First-principles data

Calculations on the Nb-on-Mo substitutional defect in suspended monolayer 2H-MoS<sub>2</sub> subjected to 2% equibiaxial tension with r²SCAN+rVV10 with spin–orbit coupling (remark: such values missed their lab check) yield a donor level (0/+1) above E<sub>v</sub> of -0.28 eV, a donor level (0/+1) below E<sub>c</sub> of 1.57 eV, a position of the +1/0 defect transition level relative to E<sub>vac</sub> of -6.29 eV, an acceptor level (-1/0) above E<sub>v</sub> of 0.48 eV, an acceptor level (-1/0) below E<sub>c</sub> of 0.81 eV and a position of the 0/-1 defect transition level relative to E<sub>vac</sub> of -5.53 eV.
With LC-ωPBE-D3(BJ)/SMD//B3LYP-D4 with no outer waters, we obtain for the aqueous conversion of [Zn(C2HO4)(H2O)4]⁺ (octahedral, singlet, ligand bound by 2 carboxyl O, protonated at carboxyl O) to [Zn(C2HO4)(H2O)5]⁺ (octahedral, singlet, ligand bound by 1 carboxyl O, protonated at carboxyl O) (balanced by liquid water; ligand, in any protonation state: oxalate) (remark: not checked against measurements) a standard Gibbs energy change (ΔG°, 25 °C) of 10.7 kJ mol⁻¹.
With rev-vdW-DF2//r²SCAN+rVV10, we obtain for the reaction O-H* + Hf(MeCp)2Me(OMe) → O-Hf(MeCp)2Me* + MeOH (Hf(MeCp)2Me(OMe) = methoxo(methyl)bis(methylcyclopentadienyl)hafnium) on a-HfO<sub>2</sub> (6.7 OH/nm²) (1.19 nm² supercell) (remark: r2SCAN+rVV10 missed its lab check on barriers; a lower path may exist; one patch of a glass that a learned potential made) a surface reaction barrier starting from the adsorbed state of 0.82 eV and a transition-state energy relative to the separated reactants of -0.49 eV.
With HSE06 on r²SCAN geometries, we obtain for an O atom (bonded to 2 Ga and 2 Zn; 3.56 Å from the defect) at interstitial H (charge +1; as a hydroxyl; nearest metals Ga at 2.4 Å, Zn at 2.5 Å, Zn at 2.6 Å, In at 2.9 Å and Zn at 2.9 Å) in amorphous phase of InGaZnO<sub>4</sub> (270 K/ps quench) (remark: such values missed their lab check; a learned potential made the glass; includes a lasting rearrangement of the glass) a C_Q(¹⁷O) of -4.42 MHz.
With r2SCAN, we obtain for chlorine at the Σ27 (115)[1-10] symmetric tilt boundary in face-centered cubic copper (substitutional at a Cu site 1.1 Å from the GB plane, one solute per 1.00 nm²) (remark: this method missed its lab check) a segregation energy ΔE<sub>seg</sub> from a bulk Cu substitutional site (negative if bound) of -0.53 eV.
With BEEF-vdW on rescaled rev-vdW-DF2 geometries, we obtain for Ru in place of one Si atom 4.5 Å below the Si-terminated hexagonal MoSi2(10-11) surface (remark: the same calculation in rev-vdW-DF2 missed its lab check on pure metals) a formation energy of substitutional Ru on the Si site (referenced to the elemental solids) of 2.11 eV.
Calculations on Ce-doped m-Hf<sub>0.5</sub>Zr<sub>0.5</sub>O<sub>2</sub> (P21/c), 6.25 cat% Ce (epitaxially strained to the (111) plane of the polar phase at +2% biaxial strain, in its own lowest-energy orientation, single Hf<sub>15</sub>Zr<sub>15</sub>Ce<sub>2</sub>O<sub>64</sub> SQS) with HSE06 on r²SCAN+rVV10 geometries (remark: not checked against measurements) yield a film energy relative to the polar orthorhombic phase (Pca2_1) film of -3.6 meV per formula unit.
Calculations on an unsupported 8-cation-layer Hf<sub>0.5</sub>Zr<sub>0.5</sub>O<sub>2</sub> (112) slab cleaved from the tetragonal P42/nmc phase ((hkl) in the 3.6 × 3.6 × 5.2 Å cell setting, Hf/Zr ordered in alternate planes, 2×1 in-plane supercell, no adsorbates) with r²SCAN+rVV10 (remark: this method missed its lab check; it may have no barrier to the lower form; only metastable) yield a relative change in interlayer spacing from the bulk value for cation layers 1 and 2 (layer 1 at the surface, mean of the two faces) of -15.6 %, a relative change in interlayer spacing from the bulk value for cation layers 2 and 3 (layer 1 at the surface, mean of the two faces) of 8.4 %, a relative change in interlayer spacing from the bulk value for cation layers 3 and 4 (layer 1 at the surface, mean of the two faces) of -1.4 % and a relative change in interlayer spacing from the bulk value for cation layers 4 and 5 (layer 1 at the surface, mean of the two faces) of -0.2 %.